Ti3C2Al MAX phase by r²SCAN → resistivity ρ at 300 K 17 μΩ·cm; vs lab value: resistivity 35.3 μΩ cm (312 MAX phase, 300 K)